First-principles data

formula & space group & functional & result \\
\hline
MgZr₇ & Fm-3m & r²SCAN & bulk elastic modulus 84 GPa \\
K(NH₃)₂I & C2/c & r2SCAN+rVV10 & 3p-projected electron count per K site in the occupied bands 6.0; occupied K 3p band centre relative to the VBM -12.23 eV; 2p-projected electron count per N site in the occupied bands 4.3; occupied N 2p band centre relative to the VBM -4.56 eV; 1s-projected electron count per H site in the occupied bands 0.5; occupied H 1s band centre relative to the VBM -6.34 eV \\
Rb₅NpF₉ & Cmc2₁ & r2SCAN+U & E_f -3.34 eV atom⁻¹ \\
Sr₃AgIn & Cmcm & r²SCAN & dNN(Sr–In) 3.38 Å; dNN(Sr–Ag) 3.40 Å \\
CsRuTeO6 & Imma & HSE06 & calculated bandgap energy 2.09 eV \\
Zr6RhGa & R-3 & r²SCAN & 4d-projected electron count per Zr site in the occupied bands 3.1; occupied Zr 4d band centre relative to EF -1.51 eV; 4d-projected electron count per Rh site in the occupied bands 8.2; occupied Rh 4d band centre relative to EF -2.74 eV; 4s-projected electron count per Ga site in the occupied bands 1.2; occupied Ga 4s band centre relative to EF -6.70 eV \\
La₃Ge₃Br₂ & C2/m & r2SCAN+rVV10 & E_f -1.43 eV atom⁻¹ \\
Ba₂Pd₄In₅ & Fmmm & r²SCAN & average QTAIM atomic volume of Ba 28.9 Å3; average QTAIM atomic volume of Pd 25.3 Å3; average QTAIM atomic volume of In 23.8 Å3 \\
Pt2TiAl & I4/mmm & r²SCAN & dNN(Pt–Al) 2.71 Å; dNN(Pt–Ti) 2.71 Å \\
Ti₂MnPt & P4/mmm & r²SCAN & magnetization 0.17 T; electron spin polarisation at εF -28 % \\
C₁₈H₁₄O & P-1 & r2SCAN+rVV10 & electric field gradient (EFG) Vzz at oxygen nuclei -19.0 ×10²¹ V/m²; EFG asymmetry (O) 0.36; O quadrupolar coupling magnitude 11.7 MHz; highest NQR transition frequency for O 3.44 MHz \\
Nb2S9 & P-1 & GW (G₀W₀@r2SCAN) & calculated lowest direct bandgap 2.26 eV; quasiparticle renormalization factor Z at the VBM 0.75; quasi-particle pole strength at the conduction band bottom 0.76; calculated energy gap including spin-orbit interaction 2.19 eV; calculated minimum vertical band gap in the presence of SOC 2.26 eV \\
YScSn₂ & Pmc2₁ & r²SCAN & imaginary part of the interband dielectric function at 0.5 eV 22; imaginary part of the interband dielectric function at 0.75 eV 35; imaginary part of the interband dielectric function at 1 eV 24; imaginary part of the interband dielectric function at 1.25 eV 13; imaginary part of the interband dielectric function at 1.5 eV 15; imaginary part of the interband dielectric function at 2 eV 18 \\
NiCoPuO₆ & P-31c & r2SCAN+U & in-plane (ab) hole effective mass 5.4 m_0; hole effective mass along [001] 1.9 m_0 \\
Fe₂Pd & Fd-3m & r²SCAN & stiffness coefficient c11 251 GPa; stiffness coefficient c12 133 GPa; stiffness coefficient c44 111 GPa \\
ordered Ba₂SiTe₂.₅Se₁.₅ & P1 & r2SCAN+rVV10 & occupied Te 5p band centre relative to the VBM -1.67 eV; 4p-projected electron count per Se site in the occupied bands 4.9; occupied Se 4p band centre relative to the VBM -2.29 eV \\
Zn₃BeSe₄ & I-42m & GW (G₀W₀@r2SCAN) & calculated lowest direct bandgap 3.39 eV; quasiparticle renormalization factor Z at the VBM 0.79; quasi-particle pole strength at the conduction band bottom 0.81; calculated energy gap including spin-orbit interaction 3.27 eV; calculated minimum vertical band gap in the presence of SOC 3.27 eV \\
CsC4O3N2H4I & P-1 & r²SCAN & E(VB) − E(VB−1) 0.05 eV \\
LaSc₂Zn₃ & P4/mmm & r²SCAN & plasma frequency ωp 3.39 eV; root mean square (RMS) electron velocity on the Fermi surface 3.36 ×10⁵ m/s; ρλ 15.8 ×10⁻¹⁶ Ω m²; plasma frequency along the direction where it is lowest 2.34 eV; maximum plasma frequency 3.80 eV; ρλ along the most favorable axis 12.8 ×10⁻¹⁶ Ω m² \\
NaAgMnBr₄ & Imma & r2SCAN+U+rVV10 & net spin moment 0.00 μB/atom \\
K2TlUBr6 & C2/m & r2SCAN+U & calculated lowest direct bandgap 2.27 eV; calculated energy gap including spin-orbit interaction 1.74 eV \\
Pb3SnSe4 & P4/mmm & r2SCAN+rVV10 & CIELAB lightness L* 78; a* 0.00; colour coordinate b* -7; C* 7 \\
Mg5Te4S & P3m1 & r2SCAN+rVV10 & electron density-of-states effective mass 0.44 m_0; effective density of states in the conduction band at 300 K 7.4e+18 cm^-3; E_CB2 − E_CB1 0.63 eV; valence-band hole effective mass 1.4 m_0; hole DOS effective mass 1.7 m_0; effective density of states in the valence band at 300 K 5.6e+19 cm^-3 \\
C₄H₁₄Cl₂N₂OV & C2/c & r2SCAN+rVV10 & magnetization 0.050 T \\
C₆H₄N₈O₃ & C2/c & HSE06 & calculated bandgap energy 3.57 eV \\
SrIn₂O₄ & Fd-3m & r²SCAN & stiffness coefficient c11 147 GPa; stiffness coefficient c12 120 GPa; stiffness coefficient c44 53.6 GPa \\
BaAuZnGe₂ & I-4m2 & r²SCAN & ε1 at 633 nm 5.1; ε″(633 nm) 16 \\
La₂CuN₂ & I4/mmm & r²SCAN & electric field gradient (EFG) Vzz at lanthanum nuclei 17.5 ×10²¹ V/m²; EFG asymmetry (La) 0.00; La quadrupolar coupling magnitude 87.4 MHz; highest NQR transition frequency for La 18.7 MHz; electric field gradient (EFG) Vzz at copper nuclei -8.55 ×10²¹ V/m²; EFG asymmetry (Cu) 0.00 \\
BaBiO₂I & Cmcm & r²SCAN & 5p-projected electron count per Ba site in the occupied bands 5.9; occupied Ba 5p band centre relative to the VBM -10.99 eV; 6s-projected electron count per Bi site in the occupied bands 1.7; occupied Bi 6s band centre relative to the VBM -8.24 eV; 6p-projected electron count per Bi site in the occupied bands 1.5; occupied Bi 6p band centre relative to the VBM -2.97 eV \\
AgZn4 & Immm & r²SCAN & 4d-projected electron count per Ag site in the occupied bands 9.9; occupied Ag 4d band centre relative to EF -5.62 eV; 3d-projected electron count per Zn site in the occupied bands 10; occupied Zn 3d band centre relative to EF -7.89 eV \\
Y₆GeP₂S₃ & C2/m & r²SCAN & D(EF) 0.25 per eV per atom \\
CuAs₂F₈ & C2/m & r2SCAN+rVV10 & net spin moment 0.00 μB/atom \\